Calculated properties

Compound, Symmetry, Case, Method, Remark, Electron affinity [eV]
HgSiN2(11-20) slab, No. 156, 6.3 Å thin film, DFT-PBE, "doubtful: the cells may differ in a second way, such as a distortion that only some of them made, so their differences needn't come from the stated change", 3.77